1. La$_3$YO$_6$ (space group R$\bar{3}$), lanthanum vacancy migration, ion charge: 3, path: the easiest: r²SCAN on a learned potential's paths migration barrier via the ion's own sites only 2.08 eV